Calculated properties

Formula & Symmetry & Case & Functional & Remark & Result \\
\hline
Bi$_2$CaSrO$_6$ & R3 & - & MACE-MPA-0 (machine-learned potential) & doubtful: this method may have relaxed the cell to another structure than the given one & volume per atom 15.9 A^3/atom \\
Au$_3$Y & Pmmn & Zn replacing Au (site 1 of 2), 1 out of 24 & DFT-PBEsol & - & substitutional energy 0.32 eV \\
Ga$_4$Ca & I4/mmm & Sr replacing Ca, 1 out of 9 & DFT-HSE06 & - & substitutional energy -0.27 eV \\
ZnRh$_2$Nb(100) & I4/mmm & film thickness 8.1 Å & r2SCAN+D3(BJ)-ATM & - & surface energy per unit area 2.68 J/m^2 \\
LiZr3 & I4/mmm & - & DFT-PBEsol & - & DOS within ~0.4 eV of E$_F$ 1.019 states/eV per atom \\
Bi$_2$IBr$_5$ & P1 & - & DFT-r2SCAN & doubtful & hole effective mass (harmonic mean over directions) 1.567 m_0 \\
A15 AlV$_3$ & - & - & DFT-HSE06 & - & net spin moment 0.52 μB/atom \\
Cu$_{10}$Pt$_2$PdCo & Pm & - & BLYP & doubtful: it includes the strain energy of another functional's geometry & formation energy from the elements 0.06 eV/atom \\
V$_2$TaSi$_6$ & C222 & Hf replacing Ta, 1 out of 4 & DFT-PBEsol & - & DOS within ~0.4 eV of E$_F$ 0.397 states/eV per atom \\
Al$_2$CuTi(11$\bar{2}$0) & R$\bar{3}$m & film thickness 5.6 Å & r2SCAN+D3(BJ) & - & E$_{vac}$ − E$_F$ 3.91 eV \\
cadmium cyanamide (CdCN$_2$) & I$\bar{4}$2d & (110) surface, film thickness 6.9 Å & r2SCAN+D3(BJ) & - & computed lowest direct bandgap 3.357 eV \\
NbTi$_4$Zr$_2$N$_7$ & R$\bar{3}$m & O replacing N (site 2 of 4), 14.3% O doping & optB88-vdW & - & DOS within ~0.4 eV of E$_F$ 0.444 states/eV per atom \\
AlY$_3$(111) & Pm$\bar{3}$m & film thickness 5.4 Å & DFT-PBEsol & - & surface energy per unit area 1.12 J/m^2 \\
PbPd$_2$Sc$_2$ & P4/mbm & - & DFT-r2SCAN & - & a 7.657 Å; lattice constant c 3.320 Å \\
BiNiHf & Pmma & - & PBEsol+DMFT & - & long-time d-shell moment in the paramagnet (maximum over sites) 0.040 Bohr magnetons; instantaneous d-shell moment (maximum over sites) 1.033 Bohr magnetons; quasiparticle mass enhancement 1.065 \\
Zn$_2$BaAsSb & P4/nmm & - & DFT (LDA) & - & C33 106.5 GPa; C44 35.92 GPa; Poisson's ratio (Voigt–Reuss–Hill average) 0.306; isotropic aggregate V$_P$ 3.797 km s⁻¹; isotropic aggregate V$_S$ 2.009 km s⁻¹; elastic Debye temperature θ$_D$ 236.1 K \\
Zn$_3$Sr$_2$BaO$_6$ & C2 & - & MACE-MPA-0 (machine-learned potential) & - & Hill shear modulus 29.13 GPa; E$_{VRH}$ 78.18 GPa; Γ-point frequency of the computational cell's topmost phonon branch 559.6 1/cm; ΔE$_{mix}$ vs. P3121 BaZnO$_2$ and P3121 SrZnO$_2$ 1.084 meV atom⁻¹; Poisson's ratio (Voigt–Reuss–Hill average) 0.342; isotropic aggregate V$_P$ 4.879 km s⁻¹ \\
Sn2Sb2Se5 & P-3m1 & neutral Sb vacancy, 36-atom cell, from the pure elements & DFT (LDA) & doubtful: it includes the strain energy of another functional's geometry & formation energy 1.71 eV \\
Cu$_7$LaO$_{12}$ & Im$\bar{3}$ & - & DFT-r2SCAN & - & a 7.290 Å \\
Ta5VN10 & Amm2 & - & DFT-r2SCAN & - & m$_e$* 0.61 m_0 \\
Sn$_2$Pd$_2$Ba(100) & P4/nmm & film thickness 9.5 Å & DFT-HSE06 & - & computed E$_g$ 0.00 eV \\
CaSnO3 & R-3 & Ir substituting for Sn, 1 in 8 & DFT-HSE06 & - & computed energy gap between occupied and unoccupied states 1.783 eV; net spin magnetic moment per cell 1 Bohr magnetons; maximum site-projected spin moment 0.747 Bohr magnetons \\
CuTlS & P4/nmm & 2D form, layer count 2 & HSEsol & - & VBM depth below vacuum 3.50 eV \\
CdPb$_2$SeTe$_2$(110) & C2/m & film thickness 8.3 Å & DFT-r2SCAN & - & VBM depth below vacuum 4.95 eV \\